Relaxed structures from a DFT study of O on N's site near the interface of SiO2 on Si3N4

They can include metastable forms and reference structures, such as a clean host or a free molecule. Learned potentials proposed many of the starting structures, and made any amorphous part.

A periodic cell (H11N80O76Si97, net moment 1 μB), relaxed in r2SCAN:
264
Lattice="11.3 0 0 0 11.3 0 0.0291 0.0511 25.4063" pbc="T T T"
Si 3.326 9.679 0.072
Si 6.94 8.611 0.231
O 6.537 10.173 0.167
O 4.099 11.105 0.247
O 9.065 5.901 0.337
N 1.872 6.474 0.334
O 10.518 10.579 0.314
N 10.815 7.877 0.454
Si 9.673 2.247 0.677
N 4.253 8.357 0.703
O 5.034 5.925 0.773
N 1.804 9.326 0.813
O 11.126 2.944 0.936
Si 1.191 2.006 1.068
Si 6.154 4.799 1.087
Si 5.508 10.978 1.088
N 8.342 3.102 1.261
Si 3.513 3.815 1.343
Si 10.055 6.625 1.398
N 6.239 1.075 1.605
O 2.61 2.503 1.679
N 9.276 0.863 1.812
N 5.12 3.531 1.77
N 6.634 8.002 1.834
Si 1.574 6.128 1.95
Si 10.64 11.122 1.877
Si 7.783 1.599 2.032
N 11.247 5.516 1.995
N 0.693 0.88 2.226
N 2.739 4.945 2.34
Si 5.016 8.461 2.291
N 7.156 5.294 2.414
Si 1.39 9.221 2.543
N 5.018 10.149 2.538
Si 5.563 2.176 2.782
Si 8.087 3.899 2.775
N 11.048 9.761 2.821
Si 7.409 6.943 2.94
N 9.172 7.126 2.88
H 10.358 9.018 2.88
N 1.538 7.553 3.039
Si 3.704 11.169 3.008
N 7.143 2.55 3.393
Si 11.013 4.634 3.452
H 3.478 7.249 3.507
N 2.419 10.124 3.605
N 0.904 3.437 3.75
N 9.523 3.869 3.73
N 4.421 7.578 3.657
N 4.46 1.306 3.818
Si 0.734 1.703 3.838
Si 2.406 4.262 3.869
H 9.747 1.877 4.074
N 10.483 1.299 4.45
Si 9.669 6.748 4.525
N 11.178 6.032 4.63
N 6.827 7.391 4.565
N 2.431 5.702 4.731
Si 1.357 6.95 4.709
N 2.004 1.141 4.892
N 3.423 3.555 5.048
N 8.457 5.576 5.109
Si 5.238 7.248 5.133
Si 1.887 10.711 5.134
Si 3.551 1.902 5.186
H 7.428 2.467 5.204
Si 9.04 4.037 5.446
N 0.314 10.438 5.693
Si 10.277 0.34 5.791
N 9.263 7.811 5.834
Si 7.789 6.863 5.912
N 8.067 2.733 5.963
Si 3.308 5.03 5.977
N 4.871 5.703 6.015
N 1.858 7.726 6.207
N 3.061 10.17 6.294
N 8.91 10.714 6.28
H 10.874 5.001 6.366
H 5.536 10.712 6.444
N 5.067 8.302 6.548
N 10.189 4.306 6.644
N 4.155 1.562 6.766
Si 3.358 8.545 6.809
Si 9.287 9.11 6.89
Si 4.27 11.156 7.017
N 10.729 0.886 7.326
N 2.276 5.197 7.384
Si 5.797 5.298 7.427
N 7.013 6.576 7.394
Si 0.346 10.668 7.398
Si 7.467 2.51 7.556
N 6.063 3.568 7.66
Si 1.819 6.821 7.742
N 7.693 9.185 7.75
Si 7.978 10.921 7.762
N 6.795 0.894 7.939
Si 6.33 8.155 7.853
N 10.746 9.311 7.958
Si 4.677 2.586 8.134
N 1.622 0.232 8.171
Si 10.252 3.814 8.241
N 0.589 3.182 8.28
N 3.163 7.709 8.332
Si 0.526 1.521 8.427
N 8.923 2.739 8.516
Si 1.956 4.09 8.645
N 4.215 10.859 8.74
N 4.906 5.565 8.845
N 3.268 3.127 8.923
N 0.572 6.973 8.941
N 8.88 11.189 9.201
Si 5.663 0.396 9.265
Si 0.223 8.625 9.305
Si 4.294 7.031 9.446
N 5.615 8.162 9.467
Si 2.587 10.982 9.458
Si 9.396 1.492 9.607
N 10.208 4.883 9.581
H 5.279 5.005 9.604
N 5.098 1.884 9.746
N 1.682 9.56 9.877
N 11.08 1.302 9.988
H 9.358 4.85 10.125
N 1.694 4.855 10.177
Si 0.232 5.76 10.203
N 6.47 10.662 10.312
Si 3.558 2.312 10.447
N 2.405 1.007 10.694
Si 8.055 11.192 10.69
Si 5.858 9.153 10.849
N 10.884 8.702 10.895
N 8.426 1.596 11.002
N 3.857 6.505 11.039
H 8.775 7.064 11.041
Si 0.639 0.878 11.388
Si 2.915 5.034 11.363
Si 1.156 9.223 11.472
N 3.652 3.489 11.737
N 11.144 6.263 11.838
Si 9.952 7.555 11.769
O 7.03 8.751 11.938
N 4.454 9.191 11.917
N 8.697 10.766 12.248
Si 3.749 7.652 12.32
N 0.935 10.687 12.285
N 2.018 8.018 12.399
Si 9.068 1.181 12.513
N 10.769 1.603 12.611
O 2.215 5.423 12.79
O 5.599 4.75 12.93
Si 1.13 6.618 12.931
Si 7.426 9.948 13.011
N 6.076 11.074 13.049
Si 4.522 3.549 13.27
N 9.602 8.174 13.325
Si 4.596 10.256 13.327
H 10.168 8.994 13.524
O 3.25 11.144 13.539
O 5.403 2.255 13.612
O 8.033 1.639 13.705
N 4.638 7.062 13.758
Si 1.688 10.75 13.808
Si 5.996 5.974 13.911
O 7.446 6.76 13.891
Si 6.496 1.151 13.981
Si 0.108 1.882 14.145
O 1.214 3.05 14.173
O 0.805 6.873 14.509
Si 8.403 7.946 14.523
O 0.886 0.548 14.646
O 3.601 3.753 14.637
O 1.515 9.417 14.671
N 7.56 9.447 14.659
N 4.831 9.55 14.911
O 10.259 2.193 15.215
O 6.179 5.165 15.317
Si 4.494 7.92 15.255
Si 2.248 3.264 15.417
Si 1.504 8.01 15.447
O 6.373 0.531 15.493
Si 6.275 10.187 15.642
O 3.022 7.621 15.839
O 9.107 7.749 15.961
O 2.437 1.841 16.233
O 5.604 7.394 16.345
O 1.492 4.313 16.45
Si 6.308 5.962 16.715
Si 10.232 1.953 16.806
O 10.477 5.748 16.814
O 0.757 8.228 16.851
O 8.752 1.461 17.154
Si 9.287 6.76 17.223
O 6.169 9.937 17.25
O 0.091 0.937 17.264
O 7.803 6.087 17.332
Si 1.698 0.863 17.359
Si 0.176 4.616 17.393
O 1.968 10.536 17.467
O 10.533 3.326 17.568
O 5.456 5.105 17.747
Si 1.209 9.212 18.072
O 4.689 2.756 18.36
Si 7.974 1.747 18.533
O 7.289 3.217 18.527
O 9.665 7.473 18.642
Si 5.832 10.738 18.623
O 4.371 0.12 18.744
O 6.823 0.678 18.735
O 2.265 1.54 18.722
Si 5.814 3.871 18.714
O 11.11 9.668 18.757
O 0.583 5.042 18.882
Si 3.832 1.606 19.118
O 2.102 8.299 19.102
Si 9.966 8.81 19.524
O 9.05 1.484 19.704
O 8.555 9.571 19.715
O 6.027 9.8 19.938
O 3.857 6.457 20.125
O 5.786 4.558 20.172
Si 2.516 7.356 20.374
Si 0.736 4.895 20.48
O 3.941 2.062 20.663
O 1.846 3.741 20.711
Si 7.384 9.808 20.83
O 1.322 6.364 20.885
O 10.539 8.672 21.047
Si 4.867 5.56 21.051
Si 8.976 0.951 21.23
O 10.658 4.481 21.28
Si 3.15 3.196 21.499
O 7.675 11.285 21.484
O 2.883 8.334 21.608
O 10.247 11.314 21.574
O 4.008 4.503 21.941
O 5.804 6.511 21.945
O 8.98 2.351 22.05
O 7.329 8.657 21.969
Si 10.822 9.899 22.101
O 1.115 10.153 22.259
Si 10.063 3.494 22.466
O 2.692 2.423 22.818
Si 6.856 7.358 22.838
Si 2.16 9.062 22.83
O 11.317 2.635 22.996
O 8.122 6.418 23.235
O 10.152 9.443 23.494
Si 1.437 2.898 23.685
O 9.365 4.277 23.706
O 1.259 8.063 23.746
O 1.483 4.58 23.759
O 3.256 9.638 23.855
O 3.728 6.49 23.961
Si 8.37 5.333 24.43
N 6.179 7.773 24.361
Si 2.585 5.473 24.572
H 9.595 1.797 24.717
O 1.536 1.843 24.916
O 6.951 4.758 25.021
Si 4.768 7.13 25.07
Si 10.012 9.24 25.087
O 3.397 4.213 25.196
Si 1.155 7.996 25.362
O 8.529 8.736 25.359

A periodic cell (H11N80O76Si97, net moment 1 μB), relaxed in r2SCAN:
264
Lattice="11.3 0 0 0 11.3 0 0.0291 0.0511 25.4063" pbc="T T T"
Si 6.849 8.608 0.223
N 1.779 6.461 0.33
Si 3.193 9.734 0.331
O 6.315 10.128 0.334
O 10.424 10.575 0.336
O 8.997 5.882 0.369
N 10.702 7.854 0.414
Si 9.637 2.302 0.693
O 4.984 5.937 0.777
N 4.153 8.37 0.815
O 11.106 2.976 0.916
N 1.647 9.253 0.865
Si 1.153 2.013 1.04
Si 6.12 4.809 1.068
O 3.518 11.099 1.171
N 8.305 3.146 1.305
Si 3.484 3.818 1.301
Si 10.004 6.611 1.406
O 2.57 2.52 1.64
N 6.309 0.997 1.697
N 5.099 3.497 1.687
N 9.295 0.94 1.84
N 6.598 7.959 1.831
Si 6.445 10.632 1.895
Si 10.605 11.135 1.884
N 11.202 5.507 2.001
Si 1.525 6.128 1.955
Si 7.807 1.658 2.12
N 0.675 0.882 2.2
N 2.721 4.952 2.32
N 7.087 5.309 2.425
Si 4.976 8.368 2.365
Si 1.301 9.195 2.57
Si 5.529 2.155 2.714
Si 8.03 3.942 2.82
Si 3.785 11.025 2.82
N 9.143 7.112 2.894
H 10.263 9.064 2.948
N 10.977 9.779 2.855
N 5.157 10 2.864
Si 7.386 6.936 2.959
N 1.473 7.539 3.068
N 7.065 2.612 3.434
Si 10.986 4.612 3.453
H 3.661 6.759 3.472
N 2.405 10.179 3.487
N 4.304 1.261 3.591
N 0.884 3.416 3.728
N 9.496 3.852 3.741
N 4.388 7.427 3.682
Si 0.713 1.684 3.816
Si 2.389 4.23 3.836
H 9.735 1.87 4.1
N 10.473 1.277 4.446
Si 9.658 6.717 4.53
N 11.162 5.992 4.64
N 6.823 7.391 4.586
N 2.413 5.651 4.726
Si 1.348 6.913 4.715
N 1.965 1.129 4.889
N 3.447 3.511 4.973
Si 3.53 1.845 5.083
N 8.43 5.55 5.105
Si 1.909 10.699 5.072
H 7.418 2.471 5.211
Si 5.24 7.195 5.159
Si 9.035 4.02 5.461
N 0.341 10.395 5.659
Si 10.292 0.293 5.771
N 9.272 7.768 5.85
Si 7.787 6.842 5.924
N 8.079 2.701 5.965
Si 3.311 4.97 5.953
N 4.871 5.65 6.019
N 1.857 7.686 6.208
N 3.078 10.129 6.229
N 8.927 10.669 6.269
H 10.848 5.013 6.382
H 5.563 10.662 6.403
N 5.064 8.263 6.553
N 4.186 1.52 6.665
N 10.171 4.314 6.665
Si 3.354 8.511 6.794
Si 9.304 9.073 6.896
Si 4.291 11.116 6.955
N 10.748 0.838 7.304
N 2.285 5.153 7.368
Si 5.797 5.258 7.433
N 7.007 6.544 7.4
Si 0.377 10.627 7.365
Si 7.479 2.478 7.552
N 6.07 3.53 7.645
Si 1.83 6.777 7.737
N 7.702 9.151 7.748
Si 7.992 10.886 7.747
N 6.808 0.858 7.914
Si 6.332 8.127 7.855
N 10.774 9.277 7.947
N 1.644 0.197 8.145
Si 4.68 2.535 8.077
Si 10.258 3.788 8.25
N 0.59 3.146 8.268
N 3.167 7.676 8.323
Si 0.538 1.481 8.405
N 8.937 2.703 8.51
Si 1.963 4.049 8.629
N 4.229 10.831 8.686
N 3.271 3.07 8.876
N 4.907 5.53 8.852
N 0.586 6.937 8.942
Si 5.673 0.36 9.232
N 8.889 11.159 9.19
Si 0.247 8.595 9.301
Si 4.299 7.005 9.442
Si 2.608 10.954 9.433
N 5.619 8.138 9.466
Si 9.414 1.456 9.596
N 10.225 4.844 9.601
H 5.278 4.971 9.612
N 5.109 1.849 9.704
N 1.705 9.535 9.871
N 11.099 1.26 9.972
N 1.715 4.816 10.166
H 9.382 4.804 10.155
Si 0.252 5.728 10.21
N 6.476 10.639 10.297
Si 3.58 2.286 10.416
N 2.428 0.98 10.672
Si 8.062 11.169 10.68
Si 5.869 9.133 10.844
N 10.908 8.679 10.891
N 8.445 1.572 10.99
N 3.864 6.49 11.037
H 8.799 7.043 11.049
Si 0.661 0.855 11.376
Si 2.932 5.014 11.354
Si 1.179 9.206 11.469
N 3.684 3.471 11.71
N 11.171 6.244 11.845
Si 9.978 7.536 11.772
O 7.042 8.735 11.934
N 4.466 9.179 11.911
N 8.713 10.745 12.236
Si 3.767 7.639 12.318
N 0.952 10.67 12.283
N 2.038 8.007 12.408
Si 9.091 1.16 12.5
N 10.791 1.593 12.601
O 2.236 5.405 12.784
O 5.625 4.744 12.926
Si 1.155 6.605 12.943
Si 7.439 9.935 13.005
N 6.093 11.066 13.035
Si 4.547 3.54 13.252
N 9.629 8.163 13.328
Si 4.611 10.252 13.315
H 10.195 8.985 13.52
O 3.264 11.137 13.531
O 5.429 2.248 13.597
O 8.06 1.624 13.693
N 4.667 7.054 13.752
Si 1.703 10.746 13.81
Si 6.024 5.966 13.912
O 7.474 6.754 13.899
Si 6.52 1.143 13.966
Si 0.129 1.895 14.135
O 1.229 3.071 14.169
O 0.842 6.872 14.525
Si 8.428 7.947 14.528
O 0.91 0.561 14.636
O 3.624 3.751 14.618
O 1.526 9.422 14.689
N 7.575 9.443 14.654
N 4.85 9.55 14.898
O 10.288 2.23 15.209
Si 4.526 7.92 15.243
O 6.206 5.162 15.322
Si 2.266 3.291 15.41
O 6.394 0.53 15.48
Si 1.539 8.013 15.466
Si 6.289 10.188 15.636
O 3.06 7.62 15.836
O 9.132 7.776 15.971
O 2.44 1.872 16.236
O 5.65 7.408 16.325
O 1.537 4.361 16.446
Si 6.344 5.976 16.711
Si 10.258 2.013 16.805
O 10.51 5.786 16.82
O 0.828 8.229 16.894
O 8.758 1.576 17.143
Si 9.317 6.791 17.238
O 6.16 9.954 17.247
O 0.091 0.964 17.259
O 7.838 6.102 17.333
Si 1.698 0.898 17.362
Si 0.23 4.674 17.405
O 1.977 10.575 17.475
O 10.61 3.368 17.582
O 5.477 5.146 17.751
Si 1.222 9.259 18.1
O 4.687 2.799 18.356
Si 7.98 1.797 18.533
O 7.281 3.26 18.591
Si 5.839 10.775 18.614
O 6.844 0.706 18.69
O 2.264 1.579 18.725
Si 5.803 3.917 18.733
O 9.686 7.506 18.661
O 11.093 9.715 18.723
O 4.383 0.169 18.75
O 0.622 5.143 18.89
Si 3.832 1.652 19.119
O 2.094 8.42 19.211
Si 9.989 8.85 19.541
O 9.064 1.492 19.686
O 8.565 9.573 19.769
O 6.035 9.847 19.933
O 5.725 4.616 20.181
O 3.832 6.574 20.217
Si 0.748 4.993 20.494
Si 2.509 7.492 20.496
O 3.933 2.123 20.661
O 1.845 3.821 20.709
Si 7.375 9.849 20.851
O 1.32 6.457 20.95
O 10.624 8.757 21.045
Si 4.829 5.613 21.085
Si 8.973 0.999 21.225
O 10.658 4.557 21.271
Si 3.132 3.246 21.502
O 7.67 11.334 21.482
O 10.245 0.075 21.599
O 2.896 8.482 21.736
O 8.949 2.424 22.003
O 3.983 4.547 21.976
O 5.792 6.535 21.974
O 7.269 8.72 22.01
Si 10.846 9.972 22.131
Si 10.036 3.56 22.436
O 1.123 10.288 22.371
O 2.647 2.447 22.795
Si 6.797 7.415 22.871
O 11.266 2.67 22.972
Si 2.193 9.236 22.976
O 8.078 6.507 23.29
O 10.135 9.47 23.488
Si 1.387 2.916 23.661
O 9.324 4.341 23.67
O 1.429 4.6 23.734
O 1.282 8.158 23.784
O 3.648 6.546 23.985
O 3.208 9.879 24.09
Si 8.326 5.368 24.428
N 6.059 7.817 24.37
Si 2.518 5.493 24.561
H 9.521 1.867 24.73
O 1.485 1.85 24.883
O 6.907 4.777 25.002
Si 4.665 7.175 25.117
Si 9.931 9.248 25.072
O 3.351 4.235 25.162
O 8.418 8.799 25.273
Si 1.057 7.982 25.371

A periodic cell (H11N80O76Si97, charge +1), relaxed in HSE06:
264
Lattice="11.3 0 0 0 11.3 0 0.0291 0.0511 25.4063" pbc="T T T"
Si 3.281 9.67 0.139
Si 6.916 8.604 0.229
O 6.406 10.144 0.153
N 1.844 6.479 0.347
O 10.529 10.588 0.335
O 9.034 5.915 0.351
N 10.779 7.886 0.458
O 3.953 11.103 0.58
Si 9.65 2.243 0.696
N 4.237 8.352 0.732
O 5.024 5.919 0.797
N 1.769 9.304 0.843
O 11.095 2.945 0.974
Si 1.17 2.029 1.085
Si 6.15 4.79 1.097
Si 5.487 10.946 1.161
N 8.309 3.08 1.294
Si 3.493 3.817 1.35
Si 10.032 6.631 1.404
N 6.231 1.035 1.647
O 2.602 2.5 1.706
N 9.265 0.853 1.83
N 5.1 3.515 1.778
N 6.633 7.967 1.827
Si 10.642 11.13 1.891
N 11.226 5.527 2.007
Si 1.547 6.138 1.961
Si 7.777 1.583 2.066
N 0.693 0.887 2.238
N 2.716 4.951 2.339
Si 5.02 8.366 2.295
N 7.136 5.279 2.435
Si 1.376 9.212 2.547
N 5.094 10.068 2.629
Si 5.549 2.167 2.77
Si 8.062 3.888 2.802
N 11.06 9.779 2.849
N 9.163 7.127 2.888
H 10.369 9.044 2.946
Si 7.412 6.924 2.954
N 1.526 7.564 3.059
N 7.109 2.531 3.416
Si 3.906 10.951 3.355
Si 10.989 4.645 3.463
H 3.55 7.03 3.501
N 2.423 10.192 3.58
N 9.502 3.868 3.747
N 4.409 7.53 3.669
N 4.389 1.243 3.776
Si 0.701 1.715 3.838
N 0.879 3.442 3.75
Si 2.38 4.26 3.859
H 9.733 1.911 4.115
N 10.459 1.299 4.453
Si 9.659 6.75 4.532
N 11.169 6.035 4.636
N 6.822 7.397 4.563
N 2.422 5.694 4.725
Si 1.351 6.947 4.719
N 1.959 1.163 4.915
N 3.429 3.55 5.005
N 8.444 5.586 5.104
Si 5.244 7.225 5.149
Si 3.495 1.906 5.199
H 7.422 2.479 5.217
Si 1.848 10.749 5.161
Si 9.03 4.052 5.466
N 0.291 10.435 5.696
Si 10.257 0.345 5.8
N 9.254 7.816 5.832
Si 7.783 6.876 5.914
N 8.061 2.744 5.971
Si 3.307 5.024 5.968
N 4.871 5.688 6.009
N 1.865 7.729 6.201
N 3.089 10.179 6.226
N 8.898 10.714 6.28
H 10.841 5.04 6.386
H 5.536 10.713 6.436
N 5.063 8.303 6.532
N 4.157 1.567 6.739
N 10.17 4.334 6.66
Si 3.36 8.543 6.797
Si 9.273 9.113 6.894
Si 4.271 11.165 7.013
N 10.715 0.882 7.331
N 2.28 5.194 7.369
Si 5.793 5.296 7.43
N 6.997 6.58 7.384
Si 0.312 10.663 7.411
Si 7.466 2.513 7.565
N 6.062 3.569 7.66
Si 1.827 6.819 7.741
N 7.678 9.186 7.731
Si 7.962 10.921 7.762
N 6.779 0.897 7.927
Si 6.321 8.155 7.852
N 10.729 9.3 7.956
N 1.617 0.221 8.138
Si 4.682 2.587 8.134
N 0.588 3.18 8.266
Si 10.251 3.815 8.251
N 3.167 7.715 8.318
Si 0.529 1.519 8.424
N 8.925 2.735 8.512
Si 1.955 4.091 8.638
N 4.201 10.863 8.721
N 4.899 5.568 8.838
N 3.264 3.121 8.903
N 0.577 6.969 8.927
N 8.868 11.181 9.189
Si 5.654 0.394 9.258
Si 0.221 8.617 9.301
Si 4.294 7.036 9.443
Si 2.571 10.986 9.444
N 5.612 8.166 9.456
Si 9.399 1.477 9.591
N 10.214 4.885 9.585
H 5.269 5.011 9.599
N 5.084 1.879 9.732
N 1.672 9.562 9.857
N 11.08 1.284 9.972
H 9.382 4.829 10.153
N 1.703 4.861 10.161
Si 0.24 5.763 10.201
N 6.464 10.661 10.294
Si 3.546 2.314 10.434
N 2.389 1.011 10.664
Si 8.047 11.193 10.684
Si 5.866 9.151 10.846
N 10.891 8.691 10.888
N 8.431 1.591 10.982
N 3.861 6.504 11.027
H 8.787 7.047 11.032
Si 0.633 0.87 11.38
Si 2.922 5.036 11.353
Si 1.161 9.219 11.461
N 3.648 3.486 11.721
N 11.158 6.266 11.832
Si 9.957 7.546 11.767
O 7.053 8.756 11.912
N 4.47 9.177 11.907
N 8.702 10.771 12.233
Si 3.759 7.645 12.316
N 0.944 10.685 12.265
N 2.03 8.021 12.383
Si 9.071 1.184 12.497
N 10.777 1.599 12.593
O 2.225 5.431 12.775
O 5.581 4.743 12.934
Si 1.143 6.626 12.925
Si 7.439 9.943 13.002
N 6.087 11.064 13.028
Si 4.511 3.538 13.266
N 9.594 8.171 13.315
Si 4.613 10.243 13.314
H 10.172 8.976 13.529
O 3.264 11.124 13.503
O 5.392 2.241 13.587
O 8.024 1.652 13.668
N 4.642 7.06 13.749
Si 1.706 10.749 13.787
Si 5.994 5.967 13.911
O 7.438 6.756 13.879
Si 6.497 1.149 13.954
Si 0.105 1.876 14.137
O 1.163 3.083 14.208
O 0.822 6.891 14.499
Si 8.397 7.938 14.515
O 0.929 0.567 14.612
O 3.579 3.732 14.619
N 7.564 9.443 14.646
O 1.517 9.426 14.657
N 4.845 9.547 14.895
O 10.229 2.114 15.192
Si 4.505 7.921 15.244
O 6.183 5.165 15.315
Si 2.228 3.28 15.427
Si 1.518 8.025 15.443
O 6.385 0.531 15.464
Si 6.282 10.193 15.626
O 3.034 7.634 15.825
O 9.1 7.743 15.951
O 2.415 1.864 16.248
O 5.613 7.393 16.331
O 1.51 4.349 16.462
Si 6.313 5.963 16.71
Si 10.226 1.948 16.791
O 10.49 5.781 16.836
O 0.788 8.246 16.854
O 8.751 1.477 17.175
Si 9.282 6.775 17.227
O 6.162 9.959 17.236
O 0.088 0.947 17.271
O 7.805 6.093 17.331
Si 1.692 0.88 17.373
Si 0.181 4.634 17.39
O 10.537 3.343 17.498
O 1.966 10.557 17.482
O 5.462 5.107 17.741
Si 1.215 9.231 18.08
O 4.686 2.77 18.388
Si 7.971 1.76 18.548
O 7.282 3.225 18.552
O 9.644 7.498 18.646
Si 5.834 10.75 18.617
O 6.832 0.681 18.739
O 2.268 1.549 18.733
Si 5.812 3.885 18.721
O 4.379 0.136 18.756
O 11.108 9.672 18.755
O 0.562 5.017 18.896
Si 3.831 1.615 19.132
O 2.1 8.337 19.134
Si 9.967 8.825 19.531
O 9.037 1.501 19.727
O 8.56 9.581 19.749
O 6.031 9.808 19.929
O 5.775 4.589 20.17
O 3.848 6.499 20.163
Si 2.506 7.394 20.402
Si 0.728 4.911 20.49
O 3.922 2.066 20.681
O 1.831 3.759 20.743
Si 7.374 9.821 20.837
O 1.314 6.384 20.881
Si 4.855 5.573 21.055
O 10.556 8.705 21.054
Si 8.96 0.966 21.247
O 10.653 4.502 21.304
Si 3.141 3.206 21.509
O 7.664 11.293 21.502
O 2.866 8.372 21.649
O 10.233 11.336 21.605
O 4.004 4.51 21.942
O 5.792 6.509 21.966
O 7.297 8.674 21.984
O 8.968 2.365 22.07
Si 10.819 9.925 22.113
O 1.108 10.199 22.307
Si 10.049 3.511 22.473
O 2.683 2.443 22.836
Si 6.84 7.366 22.836
Si 2.166 9.123 22.868
O 11.297 2.655 23.023
O 8.104 6.435 23.254
O 10.15 9.454 23.507
Si 1.422 2.918 23.689
O 9.347 4.289 23.718
O 1.469 4.595 23.779
O 1.277 8.107 23.776
O 3.246 9.723 23.924
O 3.712 6.498 23.991
Si 8.354 5.342 24.435
N 6.165 7.764 24.374
Si 2.567 5.479 24.588
H 9.574 1.804 24.734
O 1.523 1.883 24.938
O 6.944 4.753 25.04
Si 4.76 7.12 25.085
Si 9.998 9.266 25.093
O 3.382 4.22 25.211
Si 1.12 7.992 25.372
O 8.497 8.835 25.387
